Simulation summary

Q: What does vdW-DF2 give for Na<sub>2</sub>PbHgCl<sub>6</sub> (#146)?
A: The mean electron effective mass is 1.52 m_e.

Task: estimate the HSE06 result for InGa5As5Sb (P3m1) (remark: doubtful: the gap is so narrow that the bands may be inverted).
Answer: mean electron effective mass 0.04 m_e

Q: What does r2SCAN give for ZrGeO4 (I41/amd)?
A: The mean electron effective mass is 0.63 m_e.

Task: estimate the r²SCAN+D3(BJ) result for KNa3H2O2Cl2 (Pm).
Answer: mean electron effective mass 0.45 m_e

Task: estimate the PBEsol result for Cd<sub>2</sub>HgMgS<sub>4</sub> (#25).
Answer: mean electron effective mass 0.13 m_e

Q: What does HSE06 give for BaCaMo<sub>2</sub>O<sub>8</sub> (#82) (remark: doubtful)?
A: The mean electron effective mass is 2.76 m_e.

Task: estimate the LDA result for Au<sub>2</sub>CdSiS<sub>4</sub> (#121).
Answer: mean electron effective mass 0.08 m_e

Q: What does MVS give for LuCu2GaS4 (I-4)?
A: The mean electron effective mass is 0.33 m_e.

Q: What does HSE06 give for Hg<sub>2</sub>ZnSTe<sub>2</sub> (#8)?
A: The mean electron effective mass is 0.05 m_e.

Q: What does WC give for CdZrN<sub>2</sub> (#166)?
A: The mean electron effective mass is 0.82 m_e.

Task: estimate the mTASK result for YInO3 (R3c).
Answer: mean electron effective mass 0.44 m_e

Q: What does r²SCAN+rVV10 give for SnZnSe<sub>2</sub> (#186)?
A: The mean electron effective mass is 0.29 m_e.